DFT results

## gaseous Ga(NH2)(NHtBu)2, name: amidobis(tert-butylamido)gallium
ωB97X-D3(BJ) results
shortest centre–ligand Ga–N bond distance: 1.827 Å
maximum centre-to-ligand Ga–N distance: 1.834 Å
smallest angle subtended at gallium by two bonded nitrogen atoms: 114 deg
max. bond angle N-Ga-N: 124 deg